First-principles data

La3Ni4Ga4 in I-43m | r²SCAN | K_0 96 GPa
HfZr2N4 in Pnma, neutral N-site vacancy, μ_N at the N-rich limit | r²SCAN | E_form 1.3 eV
W2Mo in Fmmm | r²SCAN | K_0 304 GPa
BiSc6O12 in R-3 | r²SCAN | volume 12 Å3/atom
Nb4GaC3 (0001) surface in P63/mmc | r²SCAN | γ_surf 2.3 J/m^2
Ag2GeSeS2 in Imm2 | r2SCAN+rVV10 | volume 23 Å3/atom
CaLaGa3OS6 in P21 | derived from HSE06, and from the study of self-trapping (r2SCAN, with the carrier's self-interaction removed), with any spin-orbit correction | computed separation of the self-trapped hole level from the CBM (any SOC correction included in the gap) 2.14 eV
Zn17CrW18N36 (111) surface in C2/m | r²SCAN (remark: perhaps lowered by a distortion) | γ_surf 2.1 J/m^2
low-pressure magnesium boron nitride | PBE0 | enthalpy of formation -0.9 eV atom⁻¹
NiZnAl4 in I41/amd, (111) surface, no spin | r²SCAN | E_vac − E_F 4.4 eV
La3SnO in Pm-3m | r2SCAN+rVV10 | volume 26 Å3/atom
Sc2GeP in Cmcm | HSE | enthalpy of formation -1.3 eV atom⁻¹